DFT results

We ran HSE06 on r²SCAN geometries on a Zn atom (bonded to 5 O at 1.97 to 2.28 Å) in a-InGaZnO (In:Ga:Zn = 4:1:1) (defect-free quenched configuration #4) (remark: such values missed their lab check; a learned potential made the glass) and found that its C_Q (e²qQ/h) of ⁶⁷Zn is -18.6 MHz.
When Zn(C2H5)2/Ir(111) (clean surface) (coverage 0.98 per nm², reacted: split into ZnC2H5 (on Ir) and C2H5 (on Ir), 1 Zn-C bond opened) is calculated with r²SCAN+rVV10, the net Bader charge on the adsorbate's original atoms is 0.27 e and the ΔWF on adsorption is -0.58 eV.